- In$_{5}$As$_{2}$Sb$_{3}$ in R3m, #160, (11$\bar{2}$0) in-plane biaxial strain of +1.5%: PBEsol lowest q = 0 optical phonon frequency ν$_{opt}$ (minus sign if imaginary) 25.62 cm⁻¹
- hexagonal FeGe in P6/mmm, #191, (10$\bar{1}$0) in-plane biaxial strain of +3%: r²SCAN lowest q = 0 optical phonon frequency ν$_{opt}$ (minus sign if imaginary) 111.0 cm⁻¹
- TaRuGe in P$\bar{6}$m2, #187: r²SCAN lowest q = 0 optical phonon frequency ν$_{opt}$ (minus sign if imaginary) 115.4 cm⁻¹, basal-plane ρ$_{e}$-ph at room temperature 33.32 micro-ohm cm, phonon-limited electrical resistivity ρ$_{c}$ at room temperature 23.25 micro-ohm cm, electron-phonon coupling parameter 0.774, mean free path l$_{e}$ of conduction electrons at room temperature 4.056 nm
- Zr$_{2}$RhHg in P4/mmm, #123: PET-OMat-S (machine-learned potential) lowest q = 0 optical phonon frequency ν$_{opt}$ (minus sign if imaginary) 68.46 cm⁻¹
- YAgS$_{2}$ in P$\bar{4}$2$_{1}$m, #113: PBEsol lowest q = 0 optical phonon frequency ν$_{opt}$ (minus sign if imaginary) 45.87 cm⁻¹
- CoB in Pnma, #62, (010) in-plane biaxial strain of -1.5%: HSE06 lowest q = 0 optical phonon frequency ν$_{opt}$ (minus sign if imaginary) 199.5 cm⁻¹
- CsKLi$_{2}$ZrTe$_{4}$ in P2, #3, in the unit cell of CsKLi$_{2}$ZrSe$_{4}$: r²SCAN lowest q = 0 optical phonon frequency ν$_{opt}$ (minus sign if imaginary) 41.44 cm⁻¹, one-third of the trace of the high-frequency dielectric tensor 5.354, long-wavelength index of refraction (isotropic average) 2.314
- TiZn$_{2}$Sb in P4/mmm, #123: PBEsol lowest q = 0 optical phonon frequency ν$_{opt}$ (minus sign if imaginary) 96.05 cm⁻¹
- Mg$_{5}$Ag$_{3}$ in Cmmm, #65: PET-OMat-S (machine-learned potential) lowest q = 0 optical phonon frequency ν$_{opt}$ (minus sign if imaginary) 40.30 cm⁻¹
- alpha-PbBiVO$_{5}$, pressurized to 10 GPa: PBEsol lowest q = 0 optical phonon frequency ν$_{opt}$ (minus sign if imaginary) 54.35 cm⁻¹, one-third of the trace of the high-frequency dielectric tensor 6.247, long-wavelength index of refraction (isotropic average) 2.499
- SiSn in Iba2, #45: r²SCAN lowest q = 0 optical phonon frequency ν$_{opt}$ (minus sign if imaginary) 72.19 cm⁻¹
- Cd$_{3}$HgTe$_{4}$ in P$\bar{4}$3m, #215: PBEsol lowest q = 0 optical phonon frequency ν$_{opt}$ (minus sign if imaginary) 24.92 cm⁻¹, orientation-averaged phonon thermal conductivity at room temperature 2.389 W/(m K), average κ$_{L}$ at room temperature (isotopically pure) 2.404 W/(m K)
- Li2SrI4 in C2/m: r²SCAN lowest q = 0 optical phonon frequency ν$_{opt}$ (minus sign if imaginary) 30.99 cm⁻¹
- La$_{4}$In$_{3}$Ga in R$\bar{3}$m, #166: HSE06 lowest q = 0 optical phonon frequency ν$_{opt}$ (minus sign if imaginary) 53.32 cm⁻¹
- MnIrCoGe in F$\bar{4}$3m, #216, pressurized to 9 GPa: PET-OMat-S (machine-learned potential) lowest q = 0 optical phonon frequency ν$_{opt}$ (minus sign if imaginary) 177.7 cm⁻¹
- ScAgCuIn in F-43m: PBEsol lowest q = 0 optical phonon frequency ν$_{opt}$ (minus sign if imaginary) 105.0 cm⁻¹, electron-phonon coupling parameter 0.329, mean free path l$_{e}$ of conduction electrons at room temperature 8.329 nm